DFT results

crystal  case  theory  remark  result
Q³ α-cristobalite SiO₂(101) surface (4.9 SiOH nm⁻²)  band of the antisymmetric Ge-O stretch of OH bonded to Ge (one mode per cell) at the reacting site after the step Ge-O-H* + HfCl4 → Ge-O-HfCl3* + HCl (earlier: GeCl4 binds at O-H and loses Cl as HCl, then H2O replaces the grafted group's Cl with OH, releasing HCl (three times)), supercell cross-section 1.6 nm²  rev-vdW-DF2  such values missed their lab check in r2SCAN+rVV10; the product may have lower forms  ν̃_harm 777 cm-1
dimerized Si(100)-(2×1) slab with one Si–NH₂ and one Si–H bond per dimer (all Si–NH₂ on the same side of the row)  band of the bend of NH bonded to Hf and Si (mixed with the N-C stretch of CH3 bonded to N; 2 modes per cell) at the reacting site after the step N-H* + Hf(NEtMe)4 → N-Hf(NEtMe)3* + HNEtMe, supercell cross-section 1.2 nm²  PBEsol  the product may have lower forms  mean harmonic wavenumber weighted by IR intensity 967 cm-1
hydroxylated wurtzite ZnO(10-10), with 3.0 terminal OH, 3.0 bridging OH and 3.0 H2O per nm²  band of the Zn-O stretch of OH2 bonded to Zn (mixed with the antisymmetric Zn-O stretch of OH bonded to three Zn; 4 modes per cell), 1.3 nm² cell  PBEsol  such values missed their lab check in r2SCAN+rVV10  mean harmonic wavenumber weighted by IR intensity 395 cm-1
4H-carborundum  S_C-Si_C associate, 4H polytype, charge +2, C1 symmetry, local vibrational mode: the 2nd highest of 3, in a phonon gap  RPBE at r2SCAN's lattice  its lab check passed, but had no case like this  ν_harm 672 cm-1